Calculations on the band of the bend of OH bonded to Si (mixed with the Si-O stretch of OH bonded to Si; the lower in wavenumber of 2 such; 3 modes per cell) at the reacting site before the step O-MoOCl3* + H → O-MoOCl2* + HCl (earlier: MoOCl4 binds at O-H and loses Cl as HCl) on α-cristobalite SiO₂(101) with a single-silanol density of 4.9 nm⁻² (1.6 nm² supercell) with r²SCAN+rVV10 yield an assigned motion's contribution to the vibrational band of 66 %.